Zr4GeSi [#97], -3% isotropic strain within the (100) plane | DFT-HSE06 (remark: without LO-TO splitting) | highest-frequency Γ mode without LO–TO splitting 344 cm⁻¹
KRbBr2F2 [#63], (100) in-plane biaxial strain of +3%, no out-of-plane cell relaxation | PBEsol+D3(BJ) | theoretical minimum direct band gap 1.904 eV
ZnSc2SiO6 [#146] | DFT-HSE06 | formation energy from the elements -3.0 eV per atom
ZnZr4Mg [#123] | DFT-r2SCAN | atomic volume 22 Å3/atom
Ga3In3SeS2Te3 [#1] | rVV10 (remark: doubtful: the gap is so narrow that the bands may be inverted) | hole effective mass (harmonic mean over directions) 0.181 m_0
HgCd3Te4 [#160], +0.75% [1-100] uniaxial strain | DFT-PBEsol | atomic volume 34 Å3/atom
Mo2W2Nb3Ta [#107] | DFT (LDA) (remark: doubtful: it includes the strain energy of another functional's geometry) | enthalpy of mixing ΔH_mix from the P4/mmm end members Ta2WMo and Nb2WMo -0.482 meV/atom
CdGe2I6 [#12] | rVV10 | atomic volume 37 Å3/atom
Al5Si [Cmmm] | DFT-PBEsol | electron-phonon coupling parameter 0.662 | 300 K electron mean free path 11.87 nm
Ca2SSe [#123], +1.5% isotropic strain within the (001) plane | DFT-PBEsol | atomic volume 24 Å3/atom
WTa3CN3 [#6] | DFT-PBEsol (remark: doubtful) | electron-phonon coupling parameter 0.055 | 300 K electron mean free path 55.30 nm
YAsO3 [#160] | DFT-r2SCAN | theoretical E_gap 4.7 eV